Simulation summary

DFT (r2SCAN) run on copper cobaltite (CuCo2O4) (No. 141) finished: D_calc = 6.35 g/cm^3, energy relative to competing phases = -22 meV atom⁻¹, cohesive energy of the solid = 4.72 eV per atom
DFT (r2SCAN) run on KFe2Te3 (No. 11) finished: D_calc = 4.63 g/cm^3, energy relative to competing phases = -12 meV atom⁻¹, cohesive energy of the solid = 3.31 eV per atom
DFT (r2SCAN) run on RbPdAuCl4 (No. 13) finished: D_calc = 4.12 g/cm^3, energy relative to competing phases = 63 meV atom⁻¹, cohesive energy of the solid = 2.92 eV per atom
DFT (r2SCAN) run on cobalt distannide (CoSn2) (No. 140) finished: D_calc = 9.11 g/cm^3, DOS at the Fermi level = 0.47 per eV per atom
DFT (PBE) run on Na3AlH4I2 (No. 36) finished: D_calc = 1.84 g/cm^3, energy relative to competing phases = 39 meV atom⁻¹, cohesive energy of the solid = 2.39 eV per atom
r²SCAN+rVV10 run on Pb2PdF6 (No. 64) finished: D_calc = 7.32 g/cm^3, energy relative to competing phases = 5 meV atom⁻¹, cohesive energy of the solid = 3.97 eV per atom
DFT (PBE) run on dimolybdenum nitride (Mo2N) (No. 58) finished: D_calc = 9.31 g/cm^3, energy relative to competing phases = 8 meV atom⁻¹, cohesive energy of the solid = 6.23 eV per atom, DOS at the Fermi level = 0.63 per eV per atom; vs measured: Mo2N (fcc, Fm-3m): density = 9.46 g/cm³
DFT (r2SCAN) run on Na3B5O9 (No. 5) finished: D_calc = 2.31 g/cm^3, energy relative to competing phases = 54 meV atom⁻¹, cohesive energy of the solid = 5.97 eV per atom
DFT (PBE) run on Fe(OH)Cl (No. 26) finished: D_calc = 3.23 g/cm^3, energy relative to competing phases = 98 meV atom⁻¹, cohesive energy of the solid = 3.79 eV per atom
r²SCAN+rVV10 run on Si6BiAs3 (No. 164) finished: D_calc = 4.27 g/cm^3, energy relative to competing phases = 70 meV atom⁻¹, cohesive energy of the solid = 4.06 eV per atom, DOS at the Fermi level = 0.07 per eV per atom
DFT (r2SCAN) run on Be3ZrS4 (No. 156) finished: D_calc = 3.32 g/cm^3, energy relative to competing phases = 132 meV atom⁻¹, cohesive energy of the solid = 4.86 eV per atom
r²SCAN+rVV10 run on K4HgAs2 (No. 166) finished: D_calc = 3.23 g/cm^3, cohesive energy of the solid = 2.06 eV per atom